Computed values

atomic H adsorbed on InP(100)-(2×2), ending in P dimers with one H each, adsorbate surface density 0.72 × 10¹⁸ m⁻² / rev-vdW-DF2//r²SCAN+rVV10 (remark: not checked against measurements; a self-trapped state could be lower; the gap nearly closes, so it's sensitive to the cell and method) / Ead (negative values indicate attraction to the surface) -1.93 eV / E(adsorbate/surface) − E(surface) − ½E(H2) 0.50 eV
InGaZnO4 in the amorphous phase, In atom (with a share of the trapped electrons; neighbours O at 2.13, 2.15 and 2.18 Å; nearest metal Ga at 2.95 Å; 4.61 Å from the defect) at interstitial H (charge -1; as a hydroxyl; nearest metals Ga at 2.2 Å, Ga at 2.5 Å, Ga at 2.7 Å, Zn at 2.8 Å and In at 3.0 Å) / DFT-r2SCAN (remark: such values missed their lab check, which had only other elements; a learned potential made the glass; metals trap two of the electrons, and in HSE06 such forms are almost never as stable as charge +1; includes a lasting rearrangement of the glass) / ¹¹⁵In quadrupolar coupling constant C_Q 304 MHz / electric field gradient asymmetry parameter 0.78
isolated neutral C–Fe diatomic system, collision treated classically, repulsive wall only, lowest state found, as a function of relative translational energy / scalar-relativistic PBE0 (remark: not checked against measurements) / cross section for momentum transfer at an energy of 100 eV 1.77 Å² / cross section for momentum transfer at an energy of 300 eV 1.05 Å² / cross section for momentum transfer at an energy of 1000 eV 0.490 Å² / cross section for momentum transfer at an energy of 3000 eV 0.201 Å²
surface reaction CHNH_ads → CNH_ads + H_ads on single-crystal W(110) / rev-vdW-DF2 (remark: this method missed its lab check) / forward barrier Ea,fwd, referenced to the adsorbed reactant 1.16 eV
Si(100)-(2×1) with one OH and one H coadsorbed on each dimer in a non-alternating arrangement along the row, N atom (in C8H25N4Zr; bonded to H, 2 C and Zr; donating an H bond to O) of reacted Zr(NMe2)4 (turned into C8H25N4Zr (with H from the slab, on O)), adsorbed at a surface density of 0.85 × 10¹⁴ per cm² / PBEsol ΔSCF on r²SCAN+rVV10 geometries (remark: its lab check passed, but had no case like this; other products may be lower) / N 1s XPS binding energy referred to the vacuum level of the surface before adsorption and calibrated to a single measured peak 404.31 eV
O-site N dopant in amorphous InGaZnO (In/Ga/Zn = 2/1/3) / DFT-r2SCAN (remark: a learned potential made the glass; not checked against measurements, and a related check on crystals missed; a single hole may be bound too weakly) / standard deviation over sites of the effective correlation energy U 0.28 eV
quartz (SiO2) (P3221, No. 154), germanium-vacancy pair (Ge_Si–V_O), charge +1, spin 1/2, about C1 symmetry, nucleus: O with 1 Si at 1.61 Å and 1 Ge at 1.75 Å, 1.75 Å from the atom with the most spin, the highest in isotropic coupling's size of 3 such / DFT-HSE06 (remark: this charge is never the stable one) / isotropic part of the ¹⁷O hyperfine tensor -93.6 MHz / anisotropic ¹⁷O hyperfine coupling constant b (A∥ = a + 2b) -13.9 MHz / ¹⁷O quadrupolar coupling constant CQ -6.50 MHz / asymmetry parameter η 0.26 / net spin within the atom's Voronoi cell 0.086 electrons / integrated s spin density inside the atomic PAW sphere 0.011 electrons
gas-phase dissociative ionization e⁻ + Ni(MeCp) → Ni⁺ + MeCp + 2 e⁻ / CCSD(T)//ωB97X-D3(BJ) (remark: not checked against measurements; a large triples correction) / thermodynamic threshold energy at 0 K 10.76 eV